Calculated properties

Formula & Space group & Case & Theory & Remark & net magnetic moment μ [μB/atom] & experiment \\
\hline
CoFe$_3$Pd$_4$ & C2/m & - & GGA-PBEsol & - & 1.5 & - \\
Co5Ni3Ru2 & Amm2 & - & r²SCAN & - & 1.2 & - \\
Al$_4$CrFe$_5$ & P4/mmm & +0.75% uniaxial strain along [001] & GGA-PBEsol & doubtful & 0.1 & - \\
CoLa & P6$_3$/mmc & +1% biaxial strain in the (0001) plane & GGA-PBEsol & doubtful & 0.3 & - \\
CuV2O6 & P-1 & -2.4% biaxial strain in the (001) plane, other dimensions held & PBEsol+U & - & 0.1 & - \\
Mn5Pt & C2/m & - & GGA-PBEsol & doubtful & 0.2 & - \\
AlMn & P4/mmm & +1.5% uniaxial strain along [110] & r²SCAN & - & 1.3 & - \\
Rh4Fe & R-3m & at 12 GPa & TASK & doubtful: the run may have ended in a false, metastable or unconverged electronic or spin state & 0.7 & - \\
GeLaMn$_2$Si & I4mm & spins alternating (110) planes & mBEEF & - & 0.0 & - \\
Cu2Sb-type MnAlGe & P4/nmm & -1% uniaxial strain along [100] & r²SCAN & - & 0.8 & unstrained MnAlGe (Cu2Sb type, P4/nmm): saturation moment per atom = 0.567 μB \\
MnS$_4$SiTl$_2$ & I-42m & on the lattice of Tl2MnSiSe4 & GGA-PBEsol & - & 0.0 & - \\
CoO$_4$PtZn & Imma & - & optB88-vdW & - & 0.4 & - \\
Cl$_{12}$OsS$_2$ & C2/m & - & HISS & - & 0.1 & - \\
C$_4$Fe$_3$Mn & Pmm2 & on the lattice of MnFe3B4 & HISS & doubtful: a control may not isolate what it is meant to, or may not be quite as described & 1.1 & - \\
SrRuO3 & I4/mcm & at 1.5 GPa & HSE06 & - & 0.4 & SrRuO3 (GdFeO3-type orthorhombic perovskite, Pnma) at ambient pressure: saturation moment per atom = 0.32 μB (approximate) \\
Ti & Fd-3m & - & AM05 & - & 1.1 & - \\
Ag$_2$FeGeSe$_4$ & Pmn2$_1$ & - & HISS & not the ground state & 0.5 & - \\
Cr$_2$FeO$_6$Sc & R3 & - & BLYP & not the ground state & 1.1 & - \\
MnPPd & P-62m & spins parallel & GGA-PBEsol & - & 0.9 & - \\
Co$_2$Ni$_3$Pt$_2$ & R-3m & -3.6% uniaxial strain along [1-100] & r²SCAN & - & 1.0 & - \\
Co$_3$H$_8$O$_{12}$P$_2$ & P2$_1$/c & - & r²SCAN & - & 0.4 & - \\
MgMnRu$_2$ & R-3m & +1.5% biaxial strain in the (0001) plane & r²SCAN & - & 0.0 & - \\
Br$_2$IV & Ama2 & spins up-down-up-down & LDA & - & 0.0 & - \\
F$_6$NiTa & P4/mmm & P4/mmm order with 67% unlike pairs & HSE06 & - & 0.4 & - \\